DFT results

formula & system & theory & remark & result \\
\hline
fcc Cu Σ13 (320)[001] symmetric tilt GB with H at the boundary & interstitial, 4.34 solute atoms per nm² & LAK + Landauer transport & the same calculation in r2SCAN missed its lab check on pure metals' clean boundaries; may not be converged & specific resistance added to the clean boundary's 0.081 fΩ m²; specific resistance 0.202 fΩ m²; mean electron reflection probability 19.0 %; Landauer conductance per area 0.9419 ×10¹⁵ S/m² \\
Sc solute at the (10-11)[1-210] STGB in hcp Ru & substituting for Ru, 1.52 solute atoms per nm² & LAK + Landauer transport & the same calculation in r2SCAN missed its lab check on pure metals' clean boundaries; may not be converged & specific resistance added to the clean boundary's 0.153 fΩ m²; specific resistance 0.441 fΩ m²; mean electron reflection probability 41.8 %; Landauer conductance per area 0.9478 ×10¹⁵ S/m² \\
bcc-Mo bicrystal, asymmetric Σ23 (5 -14 3)/(-5 -13 6), 40.5°, with O interstitial at the boundary & site ranked 54 of 86 from the most stable by a learned potential, 0.66 solute atoms per nm² & PBEsol + Landauer transport & the same calculation in r2SCAN missed its lab check on pure metals' clean boundaries & specific resistance added to the clean boundary's 0.078 fΩ m²; specific resistance 0.969 fΩ m²; mean electron reflection probability (incident from the (5 -14 3) grain) 55.2 %; mean electron reflection probability (incident from the (-5 -13 6) grain) 54.6 %; Landauer conductance per area 0.5665 ×10¹⁵ S/m² \\
Si substituting for Ru at the Σ3 (111)[1-10] symmetric tilt grain boundary in CsCl-type RuAl & 1.62 solute atoms per nm² & LAK + Landauer transport & the same calculation in r2SCAN missed its lab check on pure metals' clean boundaries; may not be converged & specific resistance added to the clean boundary's 0.49 fΩ m²; specific resistance 2.02 fΩ m²; mean electron reflection probability 73.7 %; Landauer conductance per area 0.3645 ×10¹⁵ S/m² \\
S substituting for Si at the Σ5 (310)[001] symmetric tilt grain boundary in fluorite CoSi2 & 1.12 solute atoms per nm² & PBEsol + Landauer transport & the same calculation in r2SCAN missed its lab check on pure metals' clean boundaries; a lower structure may exist; may not be converged & specific resistance added to the clean boundary's 0.23 fΩ m²; specific resistance 2.45 fΩ m²; mean electron reflection probability 66.5 %; Landauer conductance per area 0.2710 ×10¹⁵ S/m² \\
Al-site Mg in the Σ5 (310)/[001] symmetric tilt GB of NiAl with the CsCl structure & 1.29 solute atoms per nm² & r²SCAN + Landauer transport & this method missed its lab check on pure metals' clean boundaries; may not be converged & specific resistance added to the clean boundary's -0.006 fΩ m²; specific resistance 0.568 fΩ m²; mean electron reflection probability 36.2 %; Landauer conductance per area 0.6379 ×10¹⁵ S/m² \\
N at the Σ3 (112)[1-10] symmetric tilt grain boundary in fcc Rh & interstitial, 2.83 solute atoms per nm² & LAK + Landauer transport & the same calculation in r2SCAN missed its lab check on pure metals' clean boundaries; the solute changed the boundary's structure; the functionals differ widely on the added resistance; may not be converged & specific resistance added to the clean boundary's 0.047 fΩ m²; specific resistance 0.394 fΩ m²; mean electron reflection probability 47.9 %; Landauer conductance per area 1.215 ×10¹⁵ S/m² \\